Simulation summary

1. reaction of In(CH₃)I₂ with HI to form InI₃ and CH₄ in the gas phase: transition-state theory with Eckart tunneling on ωB97M-V//ωB97X-D3(BJ) (remark: this method missed its lab check on rates) log10 of the reaction probability per collision (100 °C, high-pressure limit) -11.8, log10 of the reaction probability per collision (200 °C, high-pressure limit) -10.3, log10 of the reaction probability per collision (300 °C, high-pressure limit) -9.3, log10 of the reaction probability per collision (400 °C, high-pressure limit) -8.5
2. the gas-phase protolysis SiH(CH3)2(OCH3) + CH3OH → SiH(CH3)(OCH3)2 + CH4: transition-state theory with Eckart tunneling on ωB97M-V//ωB97X-D3(BJ) (remark: this method missed its lab check on rates) log10 of the reaction probability per collision (100 °C, high-pressure limit) -27.1, log10 of the reaction probability per collision (200 °C, high-pressure limit) -22.6, log10 of the reaction probability per collision (300 °C, high-pressure limit) -19.7, log10 of the reaction probability per collision (400 °C, high-pressure limit) -17.6